Simulation summary

We ran PET-OMAD-S (machine-learned potential) on Cu2HgSe2SnTe2 (space group Fmm2, orthorhombic) and found that its bulk modulus is 54 GPa.